Calculated properties

1. 3C-SiC (F-43m), B on C's site next to N on C's site, 3C polytype, charge +1, spin 1/2, about Cs symmetry, nucleus: C with 4 Si at 1.87 to 1.89 Å, 3.1 Å from the atom with the most spin, mean of 2 alike: r²SCAN on HSE06 geometries (remark: in a test radical the isotropic part was over 25% off the all-electron value) isotropic ¹³C hyperfine coupling constant 3.96 MHz, dipolar ¹³C hyperfine coupling constant T (A∥ = a_iso + 2T) 2.60 MHz
2. diamond (C), substitutional Ru impurity, charge -1, spin 1/2, about C3v symmetry, nucleus: C with 4 C at 1.49 to 1.55 Å, 2.7 Å from the atom with the most spin, mean of 3 alike: hybrid DFT (HSE06) isotropic ¹³C hyperfine coupling constant 14.1 MHz, dipolar ¹³C hyperfine coupling constant T (A∥ = a_iso + 2T) 1.33 MHz, net unpaired spin inside the atomic Voronoi polyhedron 0.019 electrons, s-orbital spin population in the atom's PAW sphere 0.002 electrons, PAW-sphere p spin population of the atom 0.004 electrons